First-principles data

monoclinic NiPt₃GeSi₃ (Pm), Si(Ge)⁰ defect, 32-atom cell, from the pure elements
functional: PBE
formation energy: -0.5 eV

orthorhombic Mg₃SSeTe (Imm2)
functional: PBE+D3(BJ)
remark: doubtful: it includes the strain energy of another functional's geometry
formation energy: -1.2 eV/atom

rhombohedral ZrHf₃N₄ (R3̄m)
functional: PET-MAD-S 1.6 (machine-learned potential)
remark: without LO-TO splitting
highest zone-center phonon: 517 cm-1

trigonal Al₂GaPAs₂ (P3m1), Si(As) defect (next to 4 Al), 1 in 8
functional: PBEsol
substitution energy: 2.0 eV

TaCrN2 (P-6)
functional: PBEsol
volume: 10 Å³/atom

HfFe2 (Fd-3m)
functional: PBEsol
density of states within about 0.4 eV of the Fermi level: 0.828 states/eV per atom
spin polarisation near the Fermi level: -8.06 %
largest spin moment on one atom: 1.825 μB

rhombohedral Pb₄S₃Se(112̄0) surface (R3̄m), 8.4 Å film
functional: HSE03
calculated band gap: 1.7 eV

trigonal InBP₂ (P3m1), Zn(In) defect, 1 in 9
functional: PBEsol
remark: doubtful: the average over energy may be far from the value at the Fermi level itself, and can even change the other way
density of states within about 0.4 eV of the Fermi level: 0.148 states/eV per atom

hexagonal CrTiP(101̄0) surface (P6̄2m), 5.5 Å film
functional: LDA
remark: doubtful
calculated band gap: 0.0 eV

3R-calcium disilicide
functional: r2SCAN
density of states within about 0.2 eV of the Fermi level: 0.185 states/eV per atom
mean Fermi velocity: 3.975 10⁵ m/s

alpha-cristobalite SiO2 (P41212), (101) surface, 8.0 Å film
functional: HSE06@PBE
calculated band gap: 7.4 eV
observed: bulk SiO2 (quartz, P3121): band gap 9.0 eV (approximate)

ZnCr2O4 (I41/amd), N substituting for O, 1 in 16
functional: PBE
substitution energy: 3.3 eV